* HfO2 (space group Pca21), Ta on Hf's site, net spin 0 μB at charge +1 and 1 μB at charge 0: HISS (remark: such barriers missed their lab check, and real ones can be far lower) Eb,n (classical, CC diagram, q = +1 before capture) 0.18 eV, Marcus barrier height for electron trapping at the defect with charge +1 0.15 eV